compound & symmetry & system & functional & remark & result & experiment \\
\hline
W$_2$N & Pnnm & - & OFR2 & - & density of states within about 0.2 eV of the Fermi energy 0.558 states/eV per atom & - \\
ZnCN2 & I-42d & at 6 GPa & HSE06 hybrid DFT & without LO-TO splitting & highest Γ-point phonon frequency 2180 1/cm & - \\
GaAlN2 & R-3m & - & DFT (PBEsol) & doubtful & lattice thermal conductivity (κ$_{xx}$ + κ$_{yy}$ + κ$_{zz}$)/3 at 300 K 18.01 W/m·K; κ$_L$ perpendicular to c at 300 K 18.00 W/m·K; κ$_L$,c(300 K) 18.02 W/m·K; Tr(κ$_L$)/3 at 300 K with zero isotopic mass variance 18.13 W/m·K & - \\
Sc$_2$Si$_3$ & Fdd2 & - & DFT (PBEsol) & - & ρ(300 K) 51.1 μΩ cm & - \\
ordered Sn$_2$Se$_{2.5}$S$_{0.5}$ & P2/m & - & rVV10 & - & V/N 26.6 Å^3/atom & - \\
ordered Sn$_{0.5}$Ge$_{1.5}$C & Cm & at 2 GPa & SevenNet-0 (machine-learned potential) & doubtful: it relaxed to a cell whose proportions differ from the given one's by over 8%; without LO-TO splitting & highest Γ-point phonon frequency 1058 1/cm & - \\
Sn$_2$Ru & I4/mcm & under biaxial strain of +1.6% in the (100) plane, other dimensions fixed & r2SCAN meta-GGA & without LO-TO splitting & highest Γ-point phonon frequency 210 1/cm & - \\
BiO2 & C2/c & - & r2SCAN meta-GGA & - & direction-averaged optical dielectric constant 6.285; direction-averaged n(0) 2.507 & - \\
Pt$_3$SrP & I4mm & lattice parameters set to CaPt$_3$P values & r2SCAN meta-GGA & - & density of states within about 0.2 eV of the Fermi energy 0.600 states/eV per atom; Drude plasma energy ħω_p averaged over directions 4.031 eV; ab-plane unscreened plasma frequency 3.474 eV; intraband plasma frequency ω$_p$ (E ∥ c) 4.961 eV; direction-averaged ρλ 12.40 10⁻¹⁶ Ω m²; basal-plane ρλ 17.21 10⁻¹⁶ Ω m² & - \\
ordered Cs$_{0.5}$Rb$_{0.5}$Te & Pmc2$_1$ & (001) in-plane biaxial strain of +1% & HSE06 hybrid DFT & - & theoretical bandgap 1.80 eV & - \\
Sc2STeSe & P2/m & - & r2SCAN+rVV10 & - & orientationally averaged effective hole mass (harmonic average) 0.377 m0 & - \\
BaSe$_3$ & P4/mbm & - & DFT (PBEsol) & - & formation energy per atom -1.05 eV atom⁻¹ & - \\
LiTaOsSi & F-43m & - & MS0 & - & V/N 13.6 Å^3/atom & - \\
Mo$_2$W & P$\bar{1}$ & - & r2SCAN meta-GGA & without LO-TO splitting & highest Γ-point phonon frequency 264 1/cm & - \\
GaTa$_2$C & R3m & - & GAM & - & density of states within about 0.2 eV of the Fermi energy 0.340 states/eV per atom; average Fermi velocity 5.602 10⁵ m/s; Drude plasma energy ħω_p averaged over directions 5.049 eV; ab-plane unscreened plasma frequency 5.916 eV; intraband plasma frequency ω$_p$ (E ∥ c) 2.545 eV; direction-averaged ρλ 12.98 10⁻¹⁶ Ω m² & - \\
Cu$_2$MgBaP$_2$ & P$\bar{3}$m1 & (11$\bar{2}$0) in-plane biaxial strain of +0.5% & DFT (PBEsol) & - & V/N 18.3 Å^3/atom & - \\
ZrAg2In4 & P4/mmm & - & PET-MAD-S 1.6 (machine-learned potential) & - & formation energy per atom -0.18 eV atom⁻¹ & - \\
Al$_3$PtTa$_2$ & P6$_3$/mmc & - & HSE06 hybrid DFT & - & formation energy per atom -0.74 eV atom⁻¹ & - \\
ordered In$_{0.375}$Ga$_{0.625}$Sb & I$\bar{4}$m2 & - & r2SCAN meta-GGA & - & V/N 31.2 Å^3/atom & - \\
ordered Zr$_{0.5}$Ti$_{0.5}$Te$_2$Br$_2$ & C2 & - & r2SCAN+D3(BJ) & - & effective mass of electrons 0.36 m0 & - \\
Sb2S3 & P21/m & on the lattice of Sb2Se3 & DFT (PBEsol) & - & theoretical minimum direct band gap 0.534 eV & unstrained Sb2S3 (Pnma): smallest direct gap 1.72 eV (single crystal, direct, optical absorption) \\
ZnCoSi & P2$_1$/m & lattice parameters set to CoAlSi values & r2SCAN meta-GGA & - & ρ(300 K) 18.7 μΩ cm & - \\
ZnMo & P2$_1$/m & - & PBEsol+DMFT & - & largest paramagnetic-state d-shell local moment at long times 0.085 μB; largest instantaneous d-electron local moment 1.747 μB; effective mass enhancement 1.107 & - \\
MgB2SiN4 & I-42m & - & HISS & - & theoretical bandgap 5.11 eV & - \\
Cu2CdI4 & P-42m & - & DD-RSH-CAM & - & theoretical bandgap 3.46 eV & - \\
SrAl2Te2Se2 & Pnc2 & - & MACE-MPA-0+D3(BJ) (machine-learned potential) & - & formation energy per atom -1.03 eV atom⁻¹ & - \\
InGa3SbAs3 & Pm & - & MACE-MPA-0+D3(BJ) (machine-learned potential) & - & polycrystalline longitudinal elastic wave velocity v$_l$ 4.263 km s⁻¹; shear sound speed (polycrystalline) 2.291 km s⁻¹; elastic Debye temperature θ$_D$ 257.8 K & - \\
Zr2SSeTe2 & P3m1 & -2% biaxial strain in the (0001) plane & r2SCAN+rVV10 & without LO-TO splitting & highest Γ-point phonon frequency 304 1/cm & - \\
InAsO$_4$ & Cmmm & - & r2SCAN meta-GGA & - & theoretical minimum direct band gap 0.775 eV & - \\
Ni$_5$Fe & P4/mmm & - & HSEsol & - & density of states within about 0.2 eV of the Fermi energy 0.415 states/eV per atom; spin polarization ratio near the Fermi energy -54.51 %; maximum spin magnetic moment on a single atom 3.219 μB & - \\
Ga$_3$PAsSb & Cm & - & HSE06 hybrid DFT & - & V/N 24.0 Å^3/atom & - \\
InTeS & Cmcm & at 4.5 GPa & DFT (PBEsol) & - & frequency of the lowest Γ-point optical mode (negative values denote imaginary frequencies) -42.48 1/cm & - \\